Calculated properties

When a sheet of SnSe2 (-1.2% biaxial strain in its plane) is calculated with HSE06@PBE, the calculated band gap is 1.35 eV.

We ran MACE-MPA-0 (machine-learned potential) on AgCd2CCl (No. 123) and found that its volume is 19.3 Å³ per atom.

When ordered AlSe0.5S0.5 (No. 187) (under biaxial strain of +0.75% in the (0001) plane) is calculated with MACE-MPA-0+D3(BJ) (machine-learned potential), the volume is 23.0 Å³ per atom.

When BiFe2SbO6 (No. 8) is calculated with DFT (PBE), the formation energy is -1.20 eV per atom.